DFT results

compound & system & theory & remark & result \\
\hline
freestanding Hf$_{0.5}$Zr$_{0.5}$O$_2$ membrane with (001) faces and 6 cation layers, derived from the polar oIII polymorph (Pca2_1) & polar axis c, Hf and Zr in alternate planes, 1×2 cell, with 2 × (OH⁻ added on the positive face and H⁺ added on the negative face), doped with 1 Y for Hf and 1 interstitial H per 53 Å² cell, dopants in the middle layers & r2SCAN+rVV10 & not checked against measurements; sensitive to the arrangement of H; its sign can depend on which middle layer the dopants took & doping-induced change in the vacuum level difference (positive polar surface minus negative polar surface) 0.20 eV \\
freestanding HfO$_2$ membrane with (111) faces and 6 cation layers, derived from the polar oIII polymorph (Pca2_1) & P ∥ c, 1 × (OH⁻ at +P, H⁺ at −P), 2 Gd_Hf + 1 V_O per 45 Å² cell, dopants in the −P surface cation layer & r2SCAN on r2SCAN+rVV10 geometries & not checked against measurements; includes a lasting rearrangement of the host; sensitive to the arrangement of H & doping-induced change in the vacuum level difference (positive polar surface minus negative polar surface) 1.00 eV \\
freestanding ZrO$_2$ membrane with (111) faces and 6 cation layers, derived from the polar oIII polymorph (Pca2_1) & c-polarized, +P face with 1 extra OH⁻ and −P face with 1 extra H⁺, doped 2 La for Zr with 1 O vacancy per 46 Å² cell, dopants at the +P surface & r2SCAN on r2SCAN+rVV10 geometries & not checked against measurements; sensitive to the arrangement of H & doping-induced change in the vacuum level difference (positive polar surface minus negative polar surface) -1.22 eV \\
free-standing ($\bar{1}$11) slab of monoclinic (P21/c) Hf$_{0.5}$Zr$_{0.5}$O$_2$ with 6 cation layers & Hf and Zr in alternate planes, with 2 H2O taken up on each face, doped with 1 La for Hf and 1 interstitial H per 44 Å² cell, dopants in the middle layers & r2SCAN+rVV10 & not checked against measurements; sensitive to the arrangement of H; its sign can depend on which middle layer the dopants took & dopant-induced change in the vacuum energy difference across the slab (surface with higher E$_{vac}$ before doping minus the opposite surface) -0.68 eV \\
freestanding Hf$_{0.5}$Zr$_{0.5}$O$_2$ membrane with (001) faces and 6 cation layers, derived from the polar oIII polymorph (Pca2_1) & c polar axis, Hf and Zr ordered in alternate planes, 1×2 lateral cell, 2 pairs of OH⁻ (positive face) and H⁺ (negative face), 1 Zn at Hf sites plus 1 O vacancy per 53 Å² cell, dopants in the surface cation layer of the positive face & r2SCAN+rVV10 & not checked against measurements; the doped film is only metastable; sensitive to the arrangement of H & doping-induced change in the vacuum level difference (positive polar surface minus negative polar surface) 0.05 eV \\
freestanding HfO$_2$ membrane with (111) faces and 6 cation layers, derived from the polar oIII polymorph (Pca2_1) & polar axis c, with 1 × (OH⁻ added on the positive face and H⁺ added on the negative face), doped with 1 Ti for Hf per 45 Å² cell, dopants in the middle layers & r2SCAN on r2SCAN+rVV10 geometries & not checked against measurements; sensitive to the arrangement of H; its sign can depend on which middle layer the dopants took & doping-induced change in the vacuum level difference (positive polar surface minus negative polar surface) -0.06 eV \\
free-standing ($\bar{1}$11) slab of monoclinic (P21/c) Hf$_{0.5}$Zr$_{0.5}$O$_2$ with 6 cation layers & Hf and Zr in alternate planes, with 2 H2O taken up on each face, doped with 2 N for O and 1 O vacancy per 44 Å² cell, dopants in the middle layers & PBEsol on r2SCAN+rVV10 geometries & not checked against measurements; sensitive to the arrangement of H; its sign can depend on which middle layer the dopants took & dopant-induced change in the vacuum energy difference across the slab (surface with higher E$_{vac}$ before doping minus the opposite surface) 0.23 eV \\
freestanding Hf$_{0.5}$Zr$_{0.5}$O$_2$ membrane with (001) faces and 6 cation layers, derived from the polar oIII polymorph (Pca2_1) & polar axis ∥ c, Hf–Zr alternating planes, 1×2 cell, 2(OH⁻ on +P face + H⁺ on −P face), 1 Be on Hf and 1 V_O per 53 Å² cell, dopants away from both surfaces in the middle layers & r2SCAN on r2SCAN+rVV10 geometries & not checked against measurements; the doped film is only metastable; includes a rearrangement of a face; sensitive to the arrangement of H; its sign can depend on which middle layer the dopants took & doping-induced change in the vacuum level difference (positive polar surface minus negative polar surface) 0.76 eV \\
unsupported w-GaN(0001) film (P6_3mc, 7 cation layers) & 2×2 cell of 35 Å², terminated by 3 OH⁻ (positive face) and 3 H⁺ (negative face), with 1 Ga replaced by In in the surface cation layer at the negative face & LDA on r2SCAN+rVV10 geometries & not checked against measurements; sensitive to the arrangement of H & doping-induced change in the vacuum level difference (positive polar surface minus negative polar surface) 0.02 eV \\
a free-standing (100) film of 6 cation layers cut from polar orthorhombic (Pca21) Hf0.5Zr0.5O2 & polar axis c, Hf and Zr in alternate planes, 1×2 cell, bare, doped with 1 Ce for Hf per 51 Å² cell, dopants in the middle layers & LDA on r2SCAN+rVV10 geometries & not checked against measurements; its sign can depend on which middle layer the dopants took & dopant-induced change in the vacuum energy difference across the slab (surface with higher E$_{vac}$ before doping minus the opposite surface) 0.04 eV \\